Calculated properties

When ZrTiSbAs (space group P-6m2) is calculated with r2SCAN, the absorption of a small sphere in water (400 to 700 nm) is 13 μm²/μm³ and the absorption of a small sphere in water (700 to 1350 nm) is 5.7 μm²/μm³.
We ran r2SCAN on HfZrTiNiPd3As4 (space group Pm) and found that its formation energy is -0.83 eV per atom.
When VWMo (space group I4mm) is calculated with r2SCAN (remark: metallic, and in good metals electrons carry most of the heat), the electronic thermal conductivity by Wiedemann Franz at 300 K is 180 W/(m K), the bulk over shear modulus is 2.31, the longitudinal sound speed is 5.82 km/s, the transverse sound speed is 3.05 km/s, the mean sound speed is 3.42 km/s, the Debye temperature is 414 K and the minimum lattice thermal conductivity is 1.1 W/(m K).
When Ba3LaAg4 (space group Pm) is calculated with r2SCAN, the formation energy is -0.23 eV per atom.
When KYHgSe3 (space group Cmcm) is calculated with r2SCAN with spin–orbit coupling, the valence spin splitting is 0.00 meV, the valence spin splitting coefficient α is 0.00 eV Å, the conduction spin splitting is 0.00 meV and the conduction spin splitting coefficient α is 0.00 eV Å.
When In4GaSn4 (space group P2/m) is calculated with r2SCAN, the width of hyperbolic range is 0.00 eV and the mean interband ε2 from 800 to 2500 nm is 67.
When SrMg7Zn5 (space group Imm2) is calculated with r2SCAN, the reflectance (450 nm) is 78 %, the reflectance (550 nm) is 79 %, the reflectance (633 nm) is 79 % and the reflectance (650 nm) is 80 %.
When NaCu2ZrCl8 (space group P-1) is calculated with HSE06, the sizes of the largest moments within atomic spheres (Cu) is 0.36 μB.